First-principles data

PbRhTiLi (space group F-43m) by PET-OMat-S (machine-learned potential) => Hill-averaged shear modulus GH 40.66 GPa, modulus of elasticity (Hill average) 109.4 GPa, elastic modulus C11 152.0 GPa, elastic modulus C12 100.5 GPa, elastic modulus C44 55.19 GPa, isotropic Poisson ratio (VRH) 0.345
TiHgS2 (space group R-3m) by HSE06 hybrid DFT => computed band-gap energy 0.00 eV